## PbCdSn2Se4 [P-1, no. 2], Al dopant on a Pb site (Al_Pb), substituted fraction x = 1/4
r2SCAN results
lattice constant a: 4.261 angstrom
b: 7.307 angstrom
unit-cell parameter c: 7.281 angstrom
⟨d⟩ from the doped site to its 6 NNs: 2.615 angstrom
change in average atomic volume: -1.121 %

## K2ScBiTe4 [P2/m, no. 10]
r2SCAN results
lattice constant a: 7.750 angstrom
b: 4.431 angstrom
unit-cell parameter c: 8.541 angstrom

## AgZn4 [I4/mmm, no. 139]
r2SCAN results
lattice constant a: 2.762 angstrom
unit-cell parameter c: 19.39 angstrom
density ρ: 8.296 g/cm³
mean NN distance: 2.713 angstrom
shortest interatomic distance: 2.701 angstrom

## TiAlN [I-4m2, no. 119]
r2SCAN results
lattice constant a: 4.171 angstrom
unit-cell parameter c: 8.143 angstrom
density ρ: 4.165 g/cm³
mean NN distance: 2.022 angstrom
shortest interatomic distance: 2.001 angstrom